Task: estimate the PBEsol result for the Cd2SSe(11-20) surface [P3m1, trigonal] (4.2 Å slab).
Answer: ionization potential (IP) 6.03 eV

Task: estimate the rev-vdW-DF2 result for a sheet of In3GaSe3S [Cm, monoclinic] (1L).
Answer: ionization potential (IP) 6.20 eV

Experiment gives InAs (F-43m) an ionisation energy of 5.42 eV.
Task: estimate the PBEsol result for the wurtzite InAs(10-10) surface [P63mc, hexagonal] (11.2 Å slab).
Answer: ionization potential (IP) 4.87 eV

Q: What does HSE06@PBE give for a sheet of gamma-In2S3 (1L)?
A: The ionization potential (IP) is 7.46 eV.

Task: estimate the r2SCAN result for the (11-20) surface of GaAl2PAs2 [P3m1] (7.9 Å film).
Answer: ionization potential (IP) 5.63 eV

Task: estimate the TPSS result for a sheet of SnSSe [C2/m, monoclinic] (2 layers thick).
Answer: ionization potential (IP) 6.22 eV

Task: estimate the LDA result for the Al2CS(11-20) surface [R3m, rhombohedral] (3.5 Å slab).
Answer: ionization potential (IP) 4.94 eV

Task: estimate the PBEsol result for a sheet of Ga8TeSe3S4 (remark: doubtful).
Answer: ionization potential (IP) 5.98 eV

Task: estimate the LDA result for the Li2BiNbO6(11-20) surface [R-3, rhombohedral] (5.1 Å slab).
Answer: ionization potential (IP) 7.04 eV

Q: What does HSEsol give for the Hg2SeTe(110) surface [Pmc21, orthorhombic] (7.8 Å slab)?
A: The ionization potential (IP) is 5.59 eV.

Q: What does r2SCAN give for the ZrTiS4(010) surface [P21/m, monoclinic] (3.7 Å slab)?
A: The ionization potential (IP) is 6.61 eV.

Q: What does PBEsol+D3(BJ) give for a (11-20) film of CsMgCl3 (≈7-Å-thick layer with the outermost Cl substituted by I, indices in the ordered crystal's lattice basis)?
A: The ionization potential (IP) is 5.99 eV.